## amorphous form of InGaZnO4, O atom (neighbours Ga at 1.85 Å (which has 4 O), Ga at 1.89 Å (4 O), In at 2.15 Å (6 O); 2.51 Å from the defect) at an O vacancy (charge +2; the missing O was bonded to 2 Ga and 1 Zn; nearest metals Zn at 1.6 Å, Ga at 2.3 Å, Ga at 2.3 Å, Ga at 2.6 Å and Ga at 3.2 Å), 1 eV broadening, energies calibrated against the measured ZnO peak
LAK with a full core hole on r²SCAN geometries results
remark: such values missed their lab check; a learned potential made the glass
photon energy at which the O K-edge absorption cross section first reaches 0.25 Mb: 532.35 eV
O K-edge XAS centroid (528–548 eV): 538.51 eV
O K-edge XANES peak energy (peak 1 of 2): 534.3 eV
O K-edge absorption peak energy (2nd of 2 peaks): 539.9 eV